Calculated properties

tetragonal PbTiO₃ [P4mm, no. 99], K incorporated on the Ti sublattice, atoms exchanged with reservoirs of the pure elements; rev-vdW-DF2 with HSE06 band edges (remark: not converged with the cell's size; not checked against measurements); defect formation enthalpy with the Fermi energy at midgap 6.57 eV; defect charge state q (E_F at midgap) -3 e
ordered AlSb0.75As0.25 [P-43m], Cl_Sb defect, ordered alloy, chemical potentials referenced to the elemental phases; rev-vdW-DF2 with HSE06 band edges (remark: not checked against measurements); defect formation enthalpy with the Fermi energy at midgap 0.02 eV; defect charge state q (E_F at midgap) 0.00 e
sphalerite (ZnS), Fe_Zn defect, Δμ_i = 0 for all elements, relative to the elemental phases; rev-vdW-DF2 with HSE06 band edges (remark: not checked against measurements); defect formation enthalpy with the Fermi energy at midgap 1.47 eV; defect charge state q (E_F at midgap) 0.00 e
zircon-type ZrSiO4, K_Si defect, at the chemical-potential limit giving the lowest formation energy, Δμ(K) = -2.85 eV, Δμ(Si) = -7.11 eV (elemental references); r²SCAN with HSE06 band edges (remark: not converged with the cell's size; not checked against measurements); defect formation enthalpy with the Fermi energy at midgap 6.73 eV
A-La2O3, Li_La defect, Δμ_i = 0 for all elements, relative to the elemental phases; r²SCAN with HSE06 band edges (remark: not checked against measurements); defect formation enthalpy with the Fermi energy at midgap 5.08 eV; defect charge state q (E_F at midgap) -2 e
MgAl2O4 spinel [Fd-3m], interstitial W, with the pure elements as reservoirs; r²SCAN with HSE06 band edges (remark: a lower state may be missing; an unsure finite-size correction; not checked against measurements); defect formation enthalpy with the Fermi energy at midgap 7.79 eV; defect charge state q (E_F at midgap) 3 e
rhombohedral Bi2Se3 [R-3m], Ir on Bi's site, with the pure elements as reservoirs; r²SCAN+rVV10 with HSE06 band edges (remark: not checked against measurements); defect formation enthalpy with the Fermi energy at midgap 1.25 eV; defect charge state q (E_F at midgap) 0.00 e
bromellite (BeO), Cd_Be defect, Δμ_i = 0 for all elements, relative to the elemental phases; HSE06 hybrid DFT (remark: not checked against measurements); defect formation enthalpy with the Fermi energy at midgap 6.66 eV; defect charge state q (E_F at midgap) 0.00 e; formation energy at the VBM for charge state +1 6.36 eV; formation energy at the VBM for charge state 0 6.66 eV; formation energy at the VBM for charge state -1 14.73 eV; formation energy at the VBM for charge state -2 22.87 eV
Al8SbAs7 [F-43m], Mg on Al's site, an ordered alloy, on the 16e site with 3 As + 1 Sb neighbours at a mean 2.49 Å, with the pure elements as reservoirs; HSE06 hybrid DFT (remark: not checked against measurements); defect formation enthalpy with the Fermi energy at midgap 0.60 eV; defect charge state q (E_F at midgap) -1 e; formation energy at the VBM for charge state 0 1.05 eV; formation energy at the VBM for charge state -1 1.44 eV
trigonal LiNbO3, Gd_Li defect, Δμ_i = 0 for all elements, relative to the elemental phases; r²SCAN with HSE06 band edges (remark: the guest's 4f shell is frozen; not checked against measurements); defect formation enthalpy with the Fermi energy at midgap -4.49 eV; defect charge state q (E_F at midgap) 2 e
ordered In0.25Al0.75As [P-43m], Pt_In defect, atomically ordered alloy, growth limit most favourable to defect formation, platinum and indium chemical potentials of -1.24 and -0.51 eV, respectively, measured from the elements; r²SCAN with HSE06 band edges (remark: not checked against measurements); defect formation enthalpy with the Fermi energy at midgap 2.78 eV
ordered In0.5Al0.5P [P-4m2], Zn_In defect, Δμ_i = 0 for all elements, relative to the elemental phases; rev-vdW-DF2 with HSE06 band edges (remark: not checked against measurements); defect formation enthalpy with the Fermi energy at midgap -0.10 eV; defect charge state q (E_F at midgap) -1 e
ordered Ga0.75Al0.25P [P-43m], Zn_i defect, ordered alloy, chemical potentials referenced to the elemental phases; HSE06 hybrid DFT (remark: a lower state may be missing; not checked against measurements); defect formation enthalpy with the Fermi energy at midgap 2.57 eV; defect charge state q (E_F at midgap) 2 e; formation energy at the VBM for charge state +2 0.29 eV
ordered Ga0.5Al0.5Sb [P-4m2], Si_Al defect, ordered alloy, chemical potentials referenced to the elemental phases; HSE06 hybrid DFT (remark: not checked against measurements); defect formation enthalpy with the Fermi energy at midgap 1.18 eV; defect charge state q (E_F at midgap) 1 e; formation energy at the VBM for charge state +1 0.63 eV
MgZn3Se4 [P-43m], interstitial Na, an ordered alloy, with the pure elements as reservoirs; rev-vdW-DF2 with HSE06 band edges (remark: a lower state may be missing; not checked against measurements); defect formation enthalpy with the Fermi energy at midgap -0.20 eV; defect charge state q (E_F at midgap) 1 e
ordered GeSe0.25S0.75 [P-1], Na_Ge defect, ordered alloy, Wyckoff site 2i with 3 S neighbors at an average distance of 2.44 Å, chemical potentials of the pure elements; rev-vdW-DF2 with HSE06 band edges (remark: not checked against measurements); defect formation enthalpy with the Fermi energy at midgap -1.37 eV; defect charge state q (E_F at midgap) -1 e
ordered Ga0.25Al0.75P [P-43m], B_i defect, ordered alloy, chemical potentials referenced to the elemental phases; HSE06 hybrid DFT (remark: a lower state may be missing; not checked against measurements); defect formation enthalpy with the Fermi energy at midgap 3.78 eV; defect charge state q (E_F at midgap) 1 e; formation energy at the VBM for charge state +3 1.80 eV; formation energy at the VBM for charge state +1 2.62 eV; formation energy at the VBM for charge state 0 4.35 eV; formation energy at the VBM for charge state -1 6.21 eV
tellurantimony (Sb2Te3), Pd_Sb defect, Δμ_i = 0 for all elements, relative to the elemental phases; rev-vdW-DF2 with HSE06 band edges (remark: an unsure finite-size correction; not checked against measurements); defect formation enthalpy with the Fermi energy at midgap 0.15 eV; defect charge state q (E_F at midgap) -1 e
ordered In0.25Al0.75P [P-43m], N_i defect, ordered alloy, chemical potentials referenced to the elemental phases; r²SCAN with HSE06 band edges (remark: a lower state may be missing; not checked against measurements); defect formation enthalpy with the Fermi energy at midgap 1.75 eV; defect charge state q (E_F at midgap) 0.00 e
tetragonal BaTiO3 [P4mm], Pb on Ba's site, with the pure elements as reservoirs; rev-vdW-DF2 with HSE06 band edges (remark: the perfect host is probably unstable at 0 K; not checked against measurements); defect formation enthalpy with the Fermi energy at midgap 4.28 eV; defect charge state q (E_F at midgap) 0.00 e
orthorhombic Sb2Se3 [Pnma], interstitial Ru, with the pure elements as reservoirs; r²SCAN+rVV10 with HSE06 band edges (remark: a lower state may be missing; not checked against measurements); defect formation enthalpy with the Fermi energy at midgap 0.76 eV; defect charge state q (E_F at midgap) 2 e
Al7BN8 [Cm], Gd_Al defect, at the 4b lattice site of an ordered alloy, with 4 nitrogen neighbours averaging 1.90 Å from the site, atoms exchanged with the pure elemental phases; r²SCAN with HSE06 band edges (remark: not converged with the cell's size; the guest's 4f shell is frozen; not checked against measurements); defect formation enthalpy with the Fermi energy at midgap 1.90 eV; defect charge state q (E_F at midgap) 0.00 e
cubic CdTe, Zr_Cd defect, Δμ_i = 0 for all elements, relative to the elemental phases; rev-vdW-DF2 with HSE06 band edges (remark: not checked against measurements); defect formation enthalpy with the Fermi energy at midgap 0.20 eV; defect charge state q (E_F at midgap) 2 e
bixbyite Sc2O3, Pd_i defect, Δμ_i = 0 for all elements, relative to the elemental phases; HSE06 hybrid DFT (remark: a lower state may be missing; a hybrid suits this metal reservoir poorly; not checked against measurements); defect formation enthalpy with the Fermi energy at midgap 4.39 eV; defect charge state q (E_F at midgap) 1 e; formation energy at the VBM for charge state +4 -3.12 eV; formation energy at the VBM for charge state +3 -2.04 eV; formation energy at the VBM for charge state +2 -0.75 eV; formation energy at the VBM for charge state +1 1.53 eV